| compound | space group | theory | result |
|---|---|---|---|
| La2Pt4CuGe3 | P-4m2 | r2SCAN | bare Drude plasma energy 4.13 eV; minimum unscreened plasma energy over polarizations 2.63 eV; lowest plasmon energy 13.56 eV; solar absorptivity of the opaque material 45 %; daylight transmittance of a 10 nm film 31 %; hyperbolic window width 0.00 eV |
| LaYNi2Ga2 | P-3m1 | r2SCAN | bare Drude plasma energy 4.18 eV; minimum unscreened plasma energy over polarizations 3.33 eV; lowest plasmon energy 13.50 eV; quasi-static Q_LSPR (−ε_1/ε_2) at 633 nm 0.45; solar absorptivity of the opaque material 39 %; daylight transmittance of a 10 nm film 36 % |
| ThSe | Pm-3m | r2SCAN | bare Drude plasma energy 4.89 eV; lowest plasmon energy 10.96 eV; quasi-static Q_LSPR (−ε_1/ε_2) at 633 nm 0.42; solar absorptivity of the opaque material 46 %; daylight transmittance of a 10 nm film 48 %; ⟨ε_2^inter⟩ (800–2500 nm) 23 |
| CaAgGa2 | Cmcm | r2SCAN | bare Drude plasma energy 4.68 eV; minimum unscreened plasma energy over polarizations 4.48 eV; lowest plasmon energy 12.40 eV; quasi-static Q_LSPR (−ε_1/ε_2) at 633 nm 0.31; solar absorptivity of the opaque material 38 %; daylight transmittance of a 10 nm film 24 % |
| PtAg2Au | C2/m | r2SCAN | bare Drude plasma energy 6.91 eV; minimum unscreened plasma energy over polarizations 6.61 eV; quasi-static Q_LSPR (−ε_1/ε_2) at 633 nm 0.53; solar absorptivity of the opaque material 33 %; daylight transmittance of a 10 nm film 32 %; hyperbolic window width 0.00 eV |
| Ca2CuN2 | I4/mmm | r2SCAN | bare Drude plasma energy 1.91 eV; lowest plasmon energy 0.85 eV; photon-energy span of the clear window above the plasmon 0.00 eV; solar absorptivity of the opaque material 72 %; daylight transmittance of a 10 nm film 81 %; hyperbolic window width 0.29 eV |
| LaFeSiN | P4/nmm | r2SCAN | bare Drude plasma energy 2.88 eV; minimum unscreened plasma energy over polarizations 2.51 eV; lowest plasmon energy 14.55 eV; solar absorptivity of the opaque material 60 %; daylight transmittance of a 10 nm film 37 %; hyperbolic window width 0.00 eV |
| LaPd4Al6 | P-6m2 | r2SCAN | bare Drude plasma energy 4.75 eV; minimum unscreened plasma energy over polarizations 3.93 eV; quasi-static Q_LSPR (−ε_1/ε_2) at 633 nm 0.45; solar absorptivity of the opaque material 35 %; daylight transmittance of a 10 nm film 29 %; ⟨ε_2^inter⟩ (800–2500 nm) 44 |
| Pd8BiTe2 | C2/m | r2SCAN | bare Drude plasma energy 3.46 eV; minimum unscreened plasma energy over polarizations 2.89 eV; quasi-static Q_LSPR (−ε_1/ε_2) at 633 nm 0.27; solar absorptivity of the opaque material 38 %; daylight transmittance of a 10 nm film 26 %; hyperbolic window width 0.00 eV |
| La3Rh2Si4 | C2/m | r2SCAN | bare Drude plasma energy 3.07 eV; minimum unscreened plasma energy over polarizations 2.14 eV; lowest plasmon energy 14.20 eV; solar absorptivity of the opaque material 47 %; daylight transmittance of a 10 nm film 33 %; hyperbolic window width 0.00 eV |
| Ti5Pd5Pt2 | C2/m | r2SCAN | bare Drude plasma energy 2.69 eV; minimum unscreened plasma energy over polarizations 2.11 eV; lowest plasmon energy 11.58 eV; solar absorptivity of the opaque material 42 %; daylight transmittance of a 10 nm film 19 %; hyperbolic window width 0.00 eV |
| Ca3Pt4Zn4 | Immm | r2SCAN | bare Drude plasma energy 4.25 eV; minimum unscreened plasma energy over polarizations 3.76 eV; lowest plasmon energy 6.78 eV; quasi-static Q_LSPR (−ε_1/ε_2) at 633 nm 0.35; solar absorptivity of the opaque material 40 %; daylight transmittance of a 10 nm film 29 % |
| Hf3PdN | Cmcm | r2SCAN | bare Drude plasma energy 3.32 eV; minimum unscreened plasma energy over polarizations 2.85 eV; lowest plasmon energy 15.62 eV; quasi-static Q_LSPR (−ε_1/ε_2) at 633 nm 0.01; solar absorptivity of the opaque material 46 %; daylight transmittance of a 10 nm film 26 % |
| Ta2Mo | P4/mmm | r2SCAN | bare Drude plasma energy 6.77 eV; minimum unscreened plasma energy over polarizations 5.07 eV; lowest plasmon energy 14.63 eV; quasi-static Q_LSPR (−ε_1/ε_2) at 633 nm 0.15; solar absorptivity of the opaque material 35 %; daylight transmittance of a 10 nm film 25 % |
| Y2Pt3AuSn4 | P-4m2 | r2SCAN | bare Drude plasma energy 5.20 eV; minimum unscreened plasma energy over polarizations 5.14 eV; lowest plasmon energy 13.41 eV; solar absorptivity of the opaque material 43 %; daylight transmittance of a 10 nm film 30 %; hyperbolic window width 0.00 eV |
| Ni2CuAl3 | P4/mmm | r2SCAN | bare Drude plasma energy 6.58 eV; minimum unscreened plasma energy over polarizations 5.67 eV; lowest plasmon energy 17.58 eV; solar absorptivity of the opaque material 37 %; daylight transmittance of a 10 nm film 20 %; hyperbolic window width 0.00 eV |